Calculated properties

* monoclinic RuTi4S8 [No. 12]: r²SCAN elastic constant C11 141 GPa, elastic constant C12 52.6 GPa, elastic constant C13 48.0 GPa, elastic constant C22 169 GPa, elastic constant C23 42.7 GPa, elastic constant C33 172 GPa
* tetragonal CuBaAsF [No. 129]: r²SCAN elastic constant C11 121 GPa, elastic constant C12 27.4 GPa, elastic constant C13 46.9 GPa, elastic constant C33 78.3 GPa, elastic constant C44 38.2 GPa, elastic constant C66 22.2 GPa
* Pd5Au2Sn [I4/mmm]: r²SCAN elastic constant C11 223 GPa, elastic constant C12 119 GPa, elastic constant C13 157 GPa, elastic constant C33 203 GPa, elastic constant C44 82.7 GPa, elastic constant C66 38.4 GPa
* tetragonal HgCs2I2F2 [No. 139]: r²SCAN+rVV10 elastic constant C11 36.4 GPa, elastic constant C12 27.0 GPa, elastic constant C13 5.2 GPa, elastic constant C33 37.8 GPa, elastic constant C44 2.0 GPa, elastic constant C66 24.4 GPa
* monoclinic C7H18N2O6 [No. 4]: r²SCAN+rVV10 elastic constant C11 39.9 GPa, elastic constant C12 17.0 GPa, elastic constant C13 12.6 GPa, elastic constant C22 27.3 GPa, elastic constant C23 18.4 GPa, elastic constant C33 19.7 GPa
* rhombohedral Y2CSe [No. 166]: r²SCAN elastic constant C11 200 GPa, elastic constant C12 56.3 GPa, elastic constant C13 54.2 GPa, elastic constant C33 200 GPa, elastic constant C44 76.9 GPa, elastic constant C14 12.4 GPa
* tetragonal Cu2Sr5O8 [No. 139]: r²SCAN elastic constant C11 164 GPa, elastic constant C12 126 GPa, elastic constant C13 41.4 GPa, elastic constant C33 215 GPa, elastic constant C44 37.7 GPa, elastic constant C66 94.5 GPa
* orthorhombic MgF2 [No. 74]: r²SCAN elastic constant C44 2.2 GPa, elastic constant C55 22.1 GPa, elastic constant C66 11.9 GPa
* V2Mo7 [P-3m1]: r²SCAN elastic constant C11 400 GPa, elastic constant C12 176 GPa, elastic constant C13 198 GPa, elastic constant C33 375 GPa, elastic constant C44 134 GPa, elastic constant C14 -31.4 GPa
* tetragonal InBaGeF [No. 129]: r²SCAN+rVV10 elastic constant C11 96.9 GPa, elastic constant C12 32.5 GPa, elastic constant C13 32.9 GPa, elastic constant C33 57.4 GPa, elastic constant C44 21.8 GPa, elastic constant C66 28.0 GPa
* MgTiZnIn [Pmmm]: r²SCAN elastic constant C11 130 GPa, elastic constant C12 60.8 GPa, elastic constant C13 55.5 GPa, elastic constant C22 147 GPa, elastic constant C23 37.8 GPa, elastic constant C33 135 GPa
* Er2SiO5 [P21/c]: r²SCAN elastic constant C46 -24.7 GPa
* rhombohedral AgYSeS [No. 166]: r²SCAN elastic constant C11 89.4 GPa, elastic constant C12 63.6 GPa, elastic constant C13 51.5 GPa, elastic constant C33 94.4 GPa, elastic constant C44 26.2 GPa, elastic constant C14 -5.6 GPa
* CsCa(N3)3·H2O [P-1]: r²SCAN elastic constant C11 50.3 GPa, elastic constant C12 11.7 GPa, elastic constant C13 5.2 GPa, elastic constant C22 35.1 GPa, elastic constant C23 13.3 GPa, elastic constant C33 23.3 GPa
* hexagonal CuNiY [No. 187]: r²SCAN elastic constant C11 145 GPa, elastic constant C12 120 GPa, elastic constant C13 72.4 GPa, elastic constant C33 109 GPa, elastic constant C44 29.4 GPa
* tetragonal Zn3AuSr2Ge4 [No. 115]: r²SCAN elastic constant C11 103 GPa, elastic constant C12 41.8 GPa, elastic constant C13 53.2 GPa, elastic constant C33 114 GPa, elastic constant C44 33.5 GPa, elastic constant C66 31.8 GPa
* triclinic MoInMg2O6 [No. 1]: r²SCAN+U elastic constant C44 76.5 GPa, elastic constant C55 71.4 GPa, elastic constant C66 84.1 GPa, elastic constant C14 8.4 GPa, elastic constant C15 -13.0 GPa, elastic constant C16 7.3 GPa
* C4H7ON [P-1]: r²SCAN+rVV10 elastic constant C24 2.4 GPa, elastic constant C25 -1.2 GPa, elastic constant C26 -6.3 GPa, elastic constant C34 -1.5 GPa, elastic constant C35 -6.3 GPa, elastic constant C36 2.4 GPa
* tetragonal Co2ErB2 [No. 139]: r²SCAN elastic constant C11 367 GPa, elastic constant C12 108 GPa, elastic constant C13 78.4 GPa, elastic constant C33 210 GPa, elastic constant C44 112 GPa, elastic constant C66 172 GPa
* monoclinic Sr3Ge2As4 [No. 14]: r²SCAN+rVV10 elastic constant C46 10.6 GPa
* AgZrSnS4 [Imma]: r²SCAN elastic constant C11 104 GPa, elastic constant C12 37.5 GPa, elastic constant C13 51.7 GPa, elastic constant C22 89.4 GPa, elastic constant C23 65.4 GPa, elastic constant C33 99.4 GPa
* monoclinic C11H13NO [No. 4]: r²SCAN+rVV10 elastic constant C46 -0.4 GPa
* hexagonal Sc2SbP [No. 194]: r²SCAN elastic constant C11 134 GPa, elastic constant C12 48.5 GPa, elastic constant C13 64.2 GPa, elastic constant C33 148 GPa, elastic constant C44 73.3 GPa
* rhombohedral Ir2NiSc4 [No. 166]: r²SCAN elastic constant C11 192 GPa, elastic constant C12 92.2 GPa, elastic constant C13 97.7 GPa, elastic constant C33 175 GPa, elastic constant C44 61.1 GPa, elastic constant C14 15.3 GPa
* Ca3Pt3Cu [Cmcm]: r²SCAN elastic constant C44 37.5 GPa, elastic constant C55 28.6 GPa, elastic constant C66 32.0 GPa
* triclinic CeB2O4Cl [No. 2]: r²SCAN+U elastic constant C44 20.0 GPa, elastic constant C55 16.6 GPa, elastic constant C66 49.4 GPa, elastic constant C14 3.6 GPa, elastic constant C15 -0.6 GPa, elastic constant C16 6.1 GPa
* orthorhombic MoTiB [No. 63]: r²SCAN elastic constant C44 98.5 GPa, elastic constant C55 145 GPa, elastic constant C66 96.5 GPa
* tetragonal Pt2Y2La [No. 127]: r²SCAN (remark: elastically unstable) elastic constant C11 90.5 GPa, elastic constant C12 101 GPa, elastic constant C13 67.4 GPa, elastic constant C33 101 GPa, elastic constant C44 24.7 GPa, elastic constant C66 19.2 GPa
* rhombohedral V2Nb2SrO11 [No. 166]: r²SCAN elastic constant C11 184 GPa, elastic constant C12 87.1 GPa, elastic constant C13 61.2 GPa, elastic constant C33 132 GPa, elastic constant C44 37.1 GPa, elastic constant C14 11.9 GPa
* Sr2Cu4SnGe3 [P-4m2]: r²SCAN elastic constant C11 133 GPa, elastic constant C12 37.2 GPa, elastic constant C13 57.4 GPa, elastic constant C33 125 GPa, elastic constant C44 42.8 GPa, elastic constant C66 37.5 GPa
* orthorhombic La5Si2P2 [No. 64]: r²SCAN+rVV10 elastic constant C44 28.5 GPa, elastic constant C55 35.3 GPa, elastic constant C66 14.6 GPa
* monoclinic MgV2O10P2 [No. 12]: r²SCAN+U elastic constant C44 20.3 GPa, elastic constant C55 34.4 GPa, elastic constant C66 83.7 GPa, elastic constant C15 -6.2 GPa, elastic constant C25 -3.0 GPa, elastic constant C35 2.3 GPa